Simulation summary

Au2CuV (I-4m2) / r²SCAN (remark: not the ground state) / theoretical density 13.66 g cm⁻³ / average nearest-neighbor distance ⟨d_NN⟩ 2.778 Å / length of lattice vector a 3.928 Å / c-axis length 8.010 Å / avg. NN distance at the Au site (12 neighbors) 2.796 Å